First-principles data

- trigonal AgVTeO6 [P-31c]: r2SCAN+U theoretical density 5.60 g/cm3, energy relative to competing phases 33 meV atom⁻¹
- orthorhombic TaMnP [Pnma]: DFT (r2SCAN) theoretical density 11.16 g/cm3, energy relative to competing phases -57 meV atom⁻¹, atomization energy per atom 5.64 eV/atom, Fermi-level density of states 0.49 per eV per atom
- ScCo2Sn [Fm-3m]: DFT (r2SCAN) theoretical density 7.78 g/cm3, energy relative to competing phases -16 meV atom⁻¹, atomization energy per atom 4.55 eV/atom, Fermi-level density of states 0.26 per eV per atom
- orthorhombic BaRh2Ge4S6 [Pbca]: r2SCAN+rVV10 theoretical density 5.34 g/cm3, energy relative to competing phases 1 meV atom⁻¹, atomization energy per atom 4.64 eV/atom; vs lab value: BaRh2Ge4S6 (orthorhombic): density 5.36 g/cm³ (calculated from X-ray cell)
- RhPdSn [Pnma]: DFT (r2SCAN) theoretical density 11.19 g/cm3, energy relative to competing phases -6 meV atom⁻¹, atomization energy per atom 4.73 eV/atom, Fermi-level density of states 0.58 per eV per atom
- orthorhombic ordered K0.75Li0.25Pb [Cmcm]: DFT (r2SCAN) theoretical density 5.40 g/cm3, energy relative to competing phases -10 meV atom⁻¹, atomization energy per atom 2.29 eV/atom
- orthorhombic La3Al2Ge2 [Immm], no spin: DFT (r2SCAN) theoretical density 5.57 g/cm3, atomization energy per atom 4.61 eV/atom, Fermi-level density of states 0.933 per eV per atom
- monoclinic La3Mn2S6Br [P2_1]: DFT (r2SCAN) theoretical density 4.53 g/cm3, energy relative to competing phases 81 meV atom⁻¹, atomization energy per atom 5.06 eV/atom